DFT results

a-SiO2 surface with OH coverage of 4.1 nm⁻², etch step (*O)2SiF2 + HCl(g) + NH3(g) → (*O)SiClF2 + *OH + NH3(g) (HCl breaking the Si-O back bond, with NH3 as the proton's relay; once the site has reacted with 1 HF), at the Si that starts bonded to F at 1.57, F at 1.58, O at 1.60 and O at 1.61 Å, whose 1.61 Å bond breaks, 1.45 nm² cell | HSE06-D3(BJ)//r²SCAN+rVV10 with a ωB97M-V cluster correction (remark: r2SCAN+rVV10 missed its lab check on barriers; a higher saddle may lie on the way; one patch of a glass that a learned potential made; one site of one small amorphous model; the product is barely a minimum; the saddle covers only a later part of the step; the saddle covers only part of the step; the surface is metastable, as it has a lower form) | reverse barrier (from the adsorbed products): 0.02 eV
amorphous Si3N4 with 4.3 NH2 and 4.3 NH per nm², reaction N-H* + HfCl4 → N-HfCl3* + HCl (first ligand exchange), 1.16 nm² cell | RPBE//r²SCAN+rVV10 (remark: r2SCAN+rVV10 missed its lab check on barriers; a lower path may exist; its edge-sharing tetrahedra may be unusually reactive; one patch of a glass that a learned potential made) | reverse barrier (largest rise from a minimum to a saddle): 0.15 eV
adsorbate-free AlN(10-10), etch step *AlBr + HBr(g) → *AlBr-Br + H (on 1 N), where Br is shared with Al (HBr splitting its H-Br bond; once the site has reacted with 1 HBr), 0.93 nm² cell | HSE06-D3(BJ)//r²SCAN+rVV10 (remark: not checked against measurements; a barrierless path may exist; the molecule first splits at other atoms; the product isn't quite the equation's) | reverse barrier (from an intermediate): 2.58 eV
Ge•(Si₂Ge) dangling bond near the relaxed Si0.5Ge0.5(001)/SiO2 boundary, 0.5 Å into the Si0.5Ge0.5 from interface 2, total charge 0, reaction: Ge-H + HCl → Ge-Cl + H2 | r²SCAN+rVV10 (remark: one path at one site in one model; not checked against measurements) | reverse barrier: 1.11 eV